{"compound": "Ti3Zn", "space_group": "Pm-3m", "system": "in the Ti3Au lattice", "method": "DFT (r2SCAN)", "calculated band gap [eV]": 0.00}
{"compound": "PtAu2NiSi4", "space_group": "Pm", "method": "MACE-MPA-0 (machine-learned potential)", "lowest optical phonon at the zone centre (negative if imaginary) [cm⁻¹]": 34.42}
{"compound": "tetragonal iron monotelluride", "method": "r2SCAN+rVV10", "remark": "doubtful: the cells may be in different spin or electronic states, so their differences needn't come from the stated change", "elastic constant C44 [GPa]": 20.27}
{"compound": "ZrSn3S8", "space_group": "R-3m", "system": "-1% uniaxial strain along [0001]", "method": "PET-OMat-S (machine-learned potential)", "volume [Å³/atom]": 24.2}
{"compound": "ordered Ga0.5Al0.5N", "space_group": "P3m1", "method": "DFT (PBEsol)", "calculated band gap [eV]": 2.39}
{"compound": "iron(III) phosphate (FePO4)", "space_group": "Cmcm", "method": "DFT (PBEsol)", "remark": "not the ground state; doubtful", "density of states within about 0.4 eV of the Fermi level [states/eV per atom]": 0.269}
{"compound": "AgCu", "space_group": "P3m1", "method": "vdW-DF-cx", "calculated band gap [eV]": 0.00}
{"compound": "Ni3Pd", "space_group": "Cmmm", "system": "at 4 GPa", "method": "PET-OMat-S (machine-learned potential)", "volume [Å³/atom]": 12.0}
{"compound": "Li2TaAsO6", "space_group": "R-3", "method": "DFT (PBEsol)", "remark": "without LO-TO splitting", "top optical phonon [cm-1]": 870}
{"compound": "TiTaAl4", "space_group": "Imma", "method": "DFT (PBE)", "lattice constant a [Å]": 3.961, "lattice constant b [Å]": 3.962, "lattice constant c [Å]": 24.55, "density [g/cm³]": 5.804, "mean distance to the nearest neighbour [Å]": 2.727}
{"compound": "ordered KIn0.5Ga0.5Se2", "space_group": "I-42m", "method": "DFT (PBEsol)", "elastic constant C13 [GPa]": 9.35, "elastic constant C33 [GPa]": 80.61, "elastic constant C44 [GPa]": 11.27, "Poisson's ratio (Hill average)": 0.253, "longitudinal speed of sound in a polycrystal [km/s]": 3.128, "transverse speed of sound in a polycrystal [km/s]": 1.800}
{"compound": "CaMgGe", "space_group": "F-43m", "method": "SevenNet-l3i5 (machine-learned potential)", "energy of formation [eV/atom]": -0.50}
{"compound": "TiTaRe2", "space_group": "Pmmm", "method": "DFT (PBEsol)", "density [g/cm³]": 16.30, "mean distance to the nearest neighbour [Å]": 2.680, "lattice constant a [Å]": 3.124, "lattice constant b [Å]": 4.355, "lattice constant c [Å]": 4.502, "mean distance from the Re site to its 8 nearest neighbours [Å]": 2.710}
{"compound": "yttrium metaborate (YB3O6)", "space_group": "Ibam", "system": "biaxially strained by -2.4% in the (100) plane", "method": "r2SCAN+SOC", "mean electron mass [m_e]": 0.89}
{"compound": "VSn2S6", "system": "freestanding sheet", "method": "DFT (PBE)", "density of states within about 0.2 eV of the Fermi level [states/eV per atom]": 0.353, "spin polarisation near the Fermi level [%]": 96.67, "largest spin moment on one atom [μB]": 1.003}
{"compound": "KBiZr2O6", "space_group": "Pmm2", "method": "rev-vdW-DF2", "remark": "doubtful", "mean electron mass [m_e]": 1.36}